Computed values

Q: What does DFT-HSE06 give for K6TeS2 [Immm]?
A: The magnetic moment per atom is 0.00 Bohr magnetons per atom.

Task: estimate the BEEF-vdW result for Sc2NiGe6 [C2/m].
Answer: magnetic moment per atom 0.00 Bohr magnetons per atom

Q: What does DFT-r2SCAN give for Sr2Cu2ZnO2Te2 [I4/mmm]?
A: The magnetic moment per atom is 0.00 Bohr magnetons per atom.

Task: estimate the DFT-r2SCAN result for NiCu2Sn3 [P63/mmc].
Answer: magnetic moment per atom 0.00 Bohr magnetons per atom

Q: What does DFT-r2SCAN give for Ca2Sc8Pt9 [R-3m]?
A: The magnetic moment per atom is 0.00 Bohr magnetons per atom.

Task: estimate the DFT-r2SCAN result for ScPt4Al [Cmcm].
Answer: magnetic moment per atom 0.00 Bohr magnetons per atom

Task: estimate the DFT-r2SCAN result for AcNi2As2 [Imm2].
Answer: magnetic moment per atom 0.00 Bohr magnetons per atom

Q: What does DFT-r2SCAN give for RbKHfO2(O2) [P21/c]?
A: The magnetic moment per atom is 0.00 Bohr magnetons per atom.

Task: estimate the r²SCAN+rVV10 result for Li2MgC3 [P-4n2].
Answer: magnetic moment per atom 0.00 Bohr magnetons per atom

Task: estimate the DFT-r2SCAN result for SnWO4 [P213].
Answer: magnetic moment per atom 0.00 Bohr magnetons per atom

Task: estimate the DFT-r2SCAN result for TmCu3I3Cl3 [P-31m] (remark: 4f moments left out).
Answer: magnetic moment per atom 0.00 Bohr magnetons per atom

Q: What does r²SCAN+rVV10 give for RbCuSiS3 [C2/c]?
A: The magnetic moment per atom is 0.00 Bohr magnetons per atom.